Computed values

compound	symmetry	method	formation energy [eV per atom]
C$_4$H$_{12}$CuN$_8$	P-1	r²SCAN+rVV10	0.01
Ca$_4$MgB$_3$N$_6$	Im-3m	DFT-r2SCAN	-1.25